According to HSE06 (partly with r2SCAN force constants) + T-matrix and Boltzmann transport, a S-on-O substitution (SO) in monoclinic Ga2O3 (threefold-coordinated O site with two octahedral Ga neighbors, charge state +2, S relaxed off-site, no free-carrier scattering, 1×10²⁰ defects/cm³) (remark: the same calculation in r2SCAN missed its lab check on dopants that give free carriers; the longest shear waves are probably too slow) has a mean phonon-defect scattering rate τ⁻¹ at 1 THz from the mass perturbation VM alone of 0.0040 ns⁻¹.

At the HSE06 (partly with r2SCAN force constants) + T-matrix and Boltzmann transport level, Si on N's site in wurtzite GaN (P63mc) (neutral, 1 unpaired electron, 1e20 defects/cm³) (remark: the same calculation in r2SCAN missed its lab check; leaves out scattering by the defect's spin or reorientation; the change in the bonds probably reaches beyond the atoms calculated; from a small supercell, whose images affect the defect strongly) shows a mean phonon-defect scattering rate τ⁻¹ at 1 THz from the mass perturbation VM alone of 0.0017 ns⁻¹, a mean phonon-defect scattering rate τ⁻¹ at 1.5 THz from the mass perturbation VM alone of 0.0087 ns⁻¹, a mean phonon-defect scattering rate τ⁻¹ at 2 THz from the mass perturbation VM alone of 0.028 ns⁻¹, a mean phonon-defect scattering rate τ⁻¹ at 3 THz from the mass perturbation VM alone of 0.14 ns⁻¹, a mean phonon-defect scattering rate τ⁻¹ at 4 THz from the mass perturbation VM alone of 0.58 ns⁻¹ and a mean phonon-defect scattering rate τ⁻¹ at 6 THz from the mass perturbation VM alone of 0.82 ns⁻¹.

According to r2SCAN + T-matrix and Boltzmann transport, a Ba-on-In substitution (BaIn) in bixbyite In2O3 (In site with S6 symmetry, charge state -1, free-carrier scattering neglected, defect concentration 1 × 10²⁰ cm⁻³) (remark: this method missed its lab check on dopants that give free carriers) has a mean phonon-defect scattering rate τ⁻¹ at 0.5 THz from the mass perturbation VM alone of 0.00061 ns⁻¹, a mean phonon-defect scattering rate τ⁻¹ at 1 THz from the mass perturbation VM alone of 0.010 ns⁻¹, a mean phonon-defect scattering rate τ⁻¹ at 1.5 THz from the mass perturbation VM alone of 0.060 ns⁻¹, a mean phonon-defect scattering rate τ⁻¹ at 2 THz from the mass perturbation VM alone of 0.26 ns⁻¹, a mean phonon-defect scattering rate τ⁻¹ at 3 THz from the mass perturbation VM alone of 4.7 ns⁻¹ and a mean phonon-defect scattering rate τ⁻¹ at 4 THz from the mass perturbation VM alone of 3.5 ns⁻¹.

According to HSE06 (partly with r2SCAN force constants) + T-matrix and Boltzmann transport, a Fe-on-Si substitution (FeSi) in 4H-SiC (4H phase, 1×10²⁰ defects/cm³ on Si h sites, +2 charge state, spin moment 2 μB each, excluding scattering by free carriers) (remark: the same calculation in r2SCAN missed its lab check on dopants that give free carriers; leaves out scattering by the defect's spin or reorientation; from a small supercell, whose images affect the defect strongly) has a mean phonon-defect scattering rate τ⁻¹ at 2 THz from the mass perturbation VM alone of 0.076 ns⁻¹, a mean phonon-defect scattering rate τ⁻¹ at 3 THz from the mass perturbation VM alone of 0.44 ns⁻¹, a mean phonon-defect scattering rate τ⁻¹ at 4 THz from the mass perturbation VM alone of 1.8 ns⁻¹, a mean phonon-defect scattering rate τ⁻¹ at 6 THz from the mass perturbation VM alone of 22 ns⁻¹, a mean phonon-defect scattering rate τ⁻¹ at 8 THz from the mass perturbation VM alone of 99 ns⁻¹ and a mean phonon-defect scattering rate τ⁻¹ at 12 THz from the mass perturbation VM alone of 46 ns⁻¹.

At the HSE06 (partly with r2SCAN force constants) + T-matrix and Boltzmann transport level, a Sb-on-Zn substitution (SbZn) in ZnSe (N_defect = 1e20 cm^-3, charge state +1, free-carrier scattering omitted) (remark: the same calculation in r2SCAN missed its lab check on dopants that give free carriers; from a small supercell, whose images affect the defect strongly) shows a mean phonon-defect scattering rate τ⁻¹ at 0.5 THz from the mass perturbation VM alone of 0.015 ns⁻¹, a mean phonon-defect scattering rate τ⁻¹ at 1 THz from the mass perturbation VM alone of 0.44 ns⁻¹, a mean phonon-defect scattering rate τ⁻¹ at 1.5 THz from the mass perturbation VM alone of 8.5 ns⁻¹, a mean phonon-defect scattering rate τ⁻¹ at 2 THz from the mass perturbation VM alone of 22 ns⁻¹ and a mean phonon-defect scattering rate τ⁻¹ at 3 THz from the mass perturbation VM alone of 12 ns⁻¹.

At the r2SCAN + T-matrix and Boltzmann transport level, a Sr substitutional (SrGe) in Ge (1×10²⁰ cm⁻³ defects in the -2 charge state, Sr displaced on relaxation into an interstitial–vacancy-like pair, without phonon–carrier scattering) (remark: this method missed its lab check on dopants that give free carriers; rough, as an atom is too loosely held to be harmonic) shows a mean phonon-defect scattering rate τ⁻¹ at 0.5 THz from the mass perturbation VM alone of 0.00047 ns⁻¹, a mean phonon-defect scattering rate τ⁻¹ at 1 THz from the mass perturbation VM alone of 0.0088 ns⁻¹, a mean phonon-defect scattering rate τ⁻¹ at 1.5 THz from the mass perturbation VM alone of 0.067 ns⁻¹, a mean phonon-defect scattering rate τ⁻¹ at 2 THz from the mass perturbation VM alone of 0.61 ns⁻¹, a mean phonon-defect scattering rate τ⁻¹ at 3 THz from the mass perturbation VM alone of 1.2 ns⁻¹ and a mean phonon-defect scattering rate τ⁻¹ at 4 THz from the mass perturbation VM alone of 0.48 ns⁻¹.